LaZnSi [P63/mmc] by PET-OMat-S (machine-learned potential) => bulk modulus B 74 GPa
InGaZnO4 [R3m], -4.5% uniaxial strain along [11-20], other dimensions held by LC-ωPBE => calculated minimum direct band gap 8.609 eV, strain energy per atom 22.93 meV per atom, applied uniaxial stress (σ > 0 for tension) -14.71 GPa [lab value: unstrained InGaZnO4 (R-3m): band gap 3.5 eV (single crystal)]
PbGeO4 [I-4m2] by PET-OMat-S (machine-learned potential) (remark: without LO-TO splitting) => highest optical phonon frequency at Γ 692 cm⁻¹
Zr4Sc2C3 [C2/m] by DFT (r2SCAN) => density of states within about 0.2 eV of the Fermi energy 0.598 states/eV per atom
Sc3Y2GaN6 [P-6m2] by DFT (r2SCAN) => average volume per atom 14.4 Å^3/atom
Hg2Cd2SeTe3 [Fmm2] by HISS => calculated band gap E_g 0.91 eV
ZnInF6 [R-3] by PET-MAD-S 1.6 (machine-learned potential) => frequency of the lowest Γ-point optical mode (negative values denote imaginary frequencies) 126.5 cm⁻¹
AlBN2 [Pm], ε_biax = +1.5% in the (100) plane by r²SCAN+rVV10 => calculated minimum direct band gap 3.629 eV
SrBeSbH [P3m1] by hybrid DFT (HSE06) => lattice parameter a 4.223 Å, c 4.920 Å, calculated density 4.795 g/cm3, mean nearest-neighbour distance 1.980 Å, smallest first-neighbour distance of strontium 2.488 Å, distance from Sr to its farthest first-shell neighbor 2.488 Å
In2AlGa3P6 [P1] by hybrid DFT (HSE06) => calculated band gap E_g 2.29 eV
CuAuBi3 [P2_1/m] by HISS => average volume per atom 25.5 Å^3/atom
Ti2InS [R3m] by SOGGA11 => E_form -0.90 eV per atom